Computed values

copper (Fm-3m), Zr_Cu-O_i pair, 108-site cell, d_pair = 4.14 Å, 1 host neighbor in common, CN(O–Cu) = 6 | PBEsol on rescaled r2SCAN geometries (remark: not checked against measurements) | binding energy Eb (positive values indicate an attractive interaction) 0.040 eV